ZrO2 (P42/nmc); GGA-PBE (remark: doubtful: it includes the strain energy of another functional's geometry); energy of formation: -3.44 eV per atom [lab value: ZrO2 (phase not stated): formation enthalpy -1095 kJ/mol (298 K)]
α-MgCl2 (R-3m), sheet, 1 layer; PET-OMat-S+D3(BJ) (machine-learned potential); energy of formation: -2.11 eV per atom
B27 titanium monosilicide; WC (remark: doubtful: it includes the strain energy of another functional's geometry); energy of formation: -0.84 eV per atom [lab value: formation enthalpy -39.2 kcal/mol (298 K)]
MgCd3O4 (Pm-3m); GGA-PBE; energy of formation: -1.33 eV per atom